Crystal	Symmetry	Theory	Frequency of the most intense IR-active phonon [cm⁻¹]	Intensity of the strongest IR band [km/mol]	sum of infrared (IR) band intensities [km/mol]	Frequency of the highest polar LO mode [cm⁻¹]
AuLaS2	Pnnm, No. 58	r²SCAN+rVV10 and r²SCAN	225	496	1483	341
As2Ca4Te	Fd-3m, No. 227	r²SCAN+rVV10 and r²SCAN	199	1660	1778	252
F9FeGa2	P-3m1, No. 164	r²SCAN+U and HSE06	570	1703	4201	701
CaSc2MoO6	P1	r²SCAN+U and HSE06	439	1866	10739	736